Calculated properties

Q: What does DFT (LDA) give for the polar Pca2₁ phase of HfO$_{2}$ with 3.12 cat.% Ca and compensating vacancies on 1.56% of O sites (ε = +2% (biaxial), (001) film, Hf$_{31}$CaO$_{63}$ SQS supercell, uniform P reversal, oxygen moving across the cation planes via a Pbcm structure) (remark: the same calculation in r2SCAN+rVV10 missed its lab check; real films switch at far lower fields)?
A: The intrinsic switching field from the maximum slope of the energy path, forward is 17.6 MV/cm and the intrinsic E$_{c}$ from the steepest slope of the path (backward) is 17.6 MV/cm.

Task: estimate the ωB97M-V//r2SCAN+rVV10 result for the reaction O-[C4H12NSi]* + Ru(EtCp)2 → O-Ru(EtCp)* + [C4H12NSi]EtCp (Ru(EtCp)2 = bis(ethylcyclopentadienyl)ruthenium) at a full inhibitor layer of bis(dimethylamino)dimethylsilane (bound by SiMe2(NMe2)2 + H* → SiC4H12N* + C2H7N; 2.1 per nm²) on amorphous SiO$_{2}$ surface with an OH density of 4.1 nm⁻² (1.45 nm² periodic slab model) (remark: not checked against measurements; from a constrained structure, not a true saddle; one patch of a glass that a learned potential made; the slab has a lower form).
Answer: ΔE‡ relative to the separated reactants 3.39 eV and surface reaction barrier starting from the adsorbed state 4.31 eV

Q: What does r2SCAN+rVV10 give for AlMe2Cl adsorbed on Si(111), with one CH3 on each top Si atom (adsorbed without dissociation, 0.87/nm²)?
A: The q$_{ads}$ (Bader, net) is -0.01 e and the vacuum level shift upon adsorption is 0.35 eV.

Task: estimate the rev-vdW-DF2 result for gaseous Al(C9H22N3Si)(Me)2 (C9H22N3Si has SMILES [CH2-][Si](C)(C)C1N(C)CN(C)CN1C) (from the crystal with space group P21/c, 4 formula units per primitive cell).
Answer: magnitude of the molecular dipole 4.11 D, mean Al–C bond distance 1.994 Å and mean Al–N bond distance 2.089 Å

Task: estimate the DFT-r2SCAN result for a Zn atom (bonded to 5 O; 3.90 Å from the defect) at an O vacancy holding one H (charge -1; as H on metal; the missing O was bonded to 1 Ga and 3 Zn; nearest metals Zn at 2.0 Å, Ga at 2.2 Å, Zn at 2.5 Å, Zn at 2.5 Å and Zn at 2.7 Å) in InGaZnO$_{4}$ in a low-density amorphous state at 5.53 g/cm³ (remark: not checked against measurements; a learned potential made the glass; it may ionize in a larger cell; metals trap two of the electrons, and in HSE06 such forms are almost never as stable as charge +1; without the cell's charged background, about 0.2 eV higher per unit of positive charge; with the core hole its sign may differ).
Answer: initial-state Zn 1s core-level shift (CLS) from the mean Zn binding energy in the defect-free film -0.41 eV and initial-state Zn 1s core-level binding energy shift relative to the same atom in the defect-free structure -0.12 eV

Task: estimate the detailed balance with unit sticking on optB88-vdW//rev-vdW-DF2 result for Hdmpd adsorbed on Ru(0001) (Hdmpd: 2,4-dimethyl-1,3-pentadiene) (remark: the same calculation in rev-vdW-DF2 missed its lab check on binding energies).
Answer: log10 of the desorption rate constant in s⁻¹ at 200 °C -5.8, log10 of the desorption rate constant in s⁻¹ at 300 °C -1.4 and log10 of the desorption rate constant in s⁻¹ at 400 °C 1.6

Q: What does DFT-HSE06 give for a Ga$_{i}$ center in beta-Ga$_{2}$O$_{3}$ [C2/m, No. 12] (N↑ − N↓ equivalent to 0 μB at q = +3 and 1 μB at q = +2) (remark: one charge is never the lowest (negative U); such values missed their lab check)?
A: The energy released on relaxing charge state +3 from the equilibrium geometry of charge state +2 to its own is 1.58 eV, the mean number of phonons emitted (Huang–Rhys factor) on relaxing in charge state +3 from the charge +2 geometry is 41, the effective phonon energy at charge +3, +3/+2 configuration coordinate is 34 meV and the effective phonon energy at charge +2, +3/+2 configuration coordinate is 34 meV.

Task: estimate the ωB97X-D3(BJ) result for gaseous 4-MeOC6H4NH2⁺ (doublet, cation of: 4-methoxyaniline).
Answer: zero-point energy correction 4.143 eV

Q: What does HSE06 on r2SCAN+rVV10 geometries give for polar orthorhombic (Pca21) HfO2 with Sn on 18.8% of the cation sites (stress-free, one quasi-random Hf26Sn6O64 cell, uniform polarization reversal with the polar and spacer layers swapping roles)?
A: The computed band-gap energy (at the transition state) is 5.60 eV.

Q: What does DD-PBE0 on HSE06 geometries give for an As$_{O}$ center in monoclinic ZrO$_{2}$ (charge +2, spin 1/2, on the O site with 3 Zr at a mean 2.09 Å, about C1 symmetry, nucleus: O with 4 Zr at 2.05 to 2.34 Å, 2.57 Å from the atom with the most spin) (remark: this charge is never the stable one)?
A: The isotropic part of the ¹⁷O hyperfine tensor is -13.4 MHz, the anisotropic part b of the ¹⁷O hyperfine interaction (A∥ = a$_{iso}$ + 2b) is -3.67 MHz, the ¹⁷O quadrupole coupling constant is -1.30 MHz and the net spin within the atom's Voronoi cell is 0.026 electrons.

Task: estimate the RPBE//rev-vdW-DF2 result for Mo(NH$_{3}$)F$_{4}$* dissociation to Mo(NH$_{3}$)F$_{3}$* and F* on the Mo/N termination of β-Mo$_{2}$N(001) (remark: this method puts whole depositions too far uphill).
Answer: ΔE$_{r}$ (each adsorbed species calculated separately) 0.24 eV

Q: What does HSE06 ΔSCF on r2SCAN+rVV10 geometries give for a Cl atom (bonded to Hf; one of 2 alike) of intact adsorbed HfCl4 on surface-hydroxylated m-HfO$_{2}$($\bar{1}$11) (2.3 OH_t and 2.3 OH_br per nm²) (at a coverage of 0.76/nm²) (remark: not checked against measurements; partly dissociated, with a bond stretched by over 18%; at best metastable, as a reacted form is lower; a bond of the surface opens)?
A: The E$_{B}$(Cl 2p3/2) − E$_{B}$(Cl 2p3/2, Cl bonded to Hf in HfCl$_{4}$ gas) is -2.95 eV.

Q: What does DFT-PBEsol give for the step edge parallel to [001] between (110) terraces of Mo [Im$\bar{3}$m, No. 229] (unreconstructed monatomic step, vicinal (310) surface, terrace width 4.4 Å, Mo atom with coordination number 8 (cutoff 3.25 Å))?
A: The displacement Δz from the ideal bulk site along the outward normal of the vicinal surface is -0.21 Å, the average bond length change relative to bulk is -3.3 % and the centre of the occupied d band (ε$_{d}$ − E$_{F}$) is -2.22 eV.

Task: estimate the HSE06 on r2SCAN geometries result for a Zn atom (bonded to 5 O; 3.01 Å from the defect) at an O vacancy (charge 0; the missing O was bonded to 2 Ga and 1 Zn; nearest metals Ga at 1.4 Å, Ga at 1.7 Å, Zn at 2.0 Å, Zn at 3.0 Å and In at 3.2 Å) in a-InGaZnO (In:Ga:Zn = 2:1:2) (remark: such values missed their lab check; a learned potential made the glass).
Answer: ⁶⁷Zn C_Q -11.6 MHz

Q: What does DFT-r2SCAN give for an In atom (bonded to 6 O; 3.74 Å from the defect) at an O vacancy (charge +2; the missing O was bonded to 3 Ga; nearest metals Ga at 2.0 Å, Ga at 2.1 Å, Ga at 2.2 Å, Zn at 2.7 Å and Zn at 3.1 Å) in a-InGaZnO (In:Ga:Zn = 1:2:1) (remark: not checked against measurements; a learned potential made the glass; without the cell's charged background, about 0.2 eV higher per unit of positive charge; with the core hole its sign may differ)?
A: The initial-state In 1s core-level shift (CLS) from the mean In binding energy in the defect-free film is 0.07 eV and the initial-state In 1s core-level binding energy shift relative to the same atom in the defect-free structure is -0.05 eV.

Q: What does optB88-vdW//rev-vdW-DF2 give for BH$_{2}$Br(ads) on W(110) (remark: the same calculation in rev-vdW-DF2 missed its lab check)?
A: The adsorption energy E$_{ads}$ (negative = bound) is -2.91 eV and the E$_{form}$ (ref. BH$_{3}$(g), HBr(g), H$_{2}$(g)) is -3.76 eV.

Task: estimate the DFT-PBEsol result for polar orthorhombic (Pca21) Hf0.5Zr0.5O2 with Lu on 6.25% of the cation sites and compensating vacancies on 1.56% of the O sites ((111) film at 0% biaxial strain, one quasi-random Hf15Zr15Lu2O63 cell) (remark: not checked against measurements).
Answer: computed band-gap energy (counting any defect levels) 3.40 eV

Task: estimate the r2SCAN with HSE06 band edges result for a Cr$_{i}$ center in cubic BAs [F$\bar{4}$3m, No. 216] (remark: a lower state may be missing; such peaks were too low in GaN).
Answer: photoluminescence peak energy for radiative recombination of a conduction-band electron with the defect in charge state +1 1.09 eV

Q: What does r2SCAN+rVV10 give for tBuOH adsorbed on fluorinated α-Al2O3(0001), with 15.3 bridging F per nm² (adsorbed without dissociation, 0.73/nm²)?
A: The shortest non-bonded adsorbate O to surface Al distance is 3.13 Å.

Task: estimate the PBEsol at r2SCAN's lattice result for H$_{i}$–Mg$_{Si}$ in 4H-SiC (4H polytype, charge state -1, point group Cs).
Answer: H-C bond distance at the defect site 1.113 Å

Task: estimate the ωB97X-D3(BJ) result for gaseous Ga(C2H5)2Cl.
Answer: electric dipole magnitude 2.89 D

Q: What does transition-state theory on HSE06-D3(BJ)//r2SCAN+rVV10 give for the reaction [C2H3O2]* + Ru(dmpd)2 → dmpd* + [C2H3O2]Ru(dmpd) (Ru(dmpd)2 = bis(2,4-dimethylpentadienyl)ruthenium) at a full inhibitor layer of acetic acid (bound by AcOH + NH2* → C2H3O2* + NH3; 4.3 per nm²) on amorphous Si3N4 with 4.3 NH2 and 4.3 NH per nm² (1.16 nm² cell, gas at 10 Pa) (remark: not checked against measurements; from a constrained structure, not a true saddle; its edge-sharing tetrahedra may be unusually reactive; one patch of a glass that a learned potential made; the slab has a lower form; with estimated vibrations)?
A: The log10(k/s⁻¹) from the adsorbed state at 250 °C is -43.5.

Task: estimate the LAK ΔSCF on r2SCAN geometries result for an N atom (bonded to 5 Ti at 2.01 to 2.40 Å and 1 La at 3.01 Å; bonded to the added La; in the electrode's outer plane) at La on Zr's site (2.8 Å into the monoclinic ZrO2(010) from the electrode's outer plane) in a stack of m-ZrO$_{2}$(010) with TiN(001) top and bottom electrodes and 5.5 additional O atoms per nm² (remark: atoms' shifts narrowly missed their lab check; one small model of the interface; includes a wider rearrangement of the stack).
Answer: N 1s binding energy relative to the Fermi level, calibrated to one measured line 396.20 eV and N 1s BE shift vs. the mean BE inside the defect-free electrode -0.91 eV

Q: What does DFT-HSE06 give for an As$_{W}$ center in 2H-WSe$_{2}$ [P6$_{3}$/mmc, No. 194]?
A: The nearest-neighbour distance d$_{NN}$ of As (neighbour: Se), charge 0 is 2.49 Å, the displacement of As from the lattice site in charge state 0 is 0.58 Å, the nearest-neighbour distance d$_{NN}$ of As (neighbour: Se), charge -1 is 2.50 Å and the displacement of As from the lattice site in charge state -1 is 0.59 Å.